DFT results

* Tl₂CdSnSe₄ (I4̄2m): r2SCANh E_form -0.59 eV/atom